Calculated properties

Cu3Nb2O8 (P-1, #2) | r2SCAN+rVV10 | ρ_calc 5.69 g cm⁻³ | decomposition energy ΔEd (compound minus competing phases) 31 meV per atom | cohesive energy (E_coh) 5.67 eV/atom